Simulation summary

At the r2SCAN level, ScNbAs in Fmmm shows a volume per atom of 18 Å3/atom.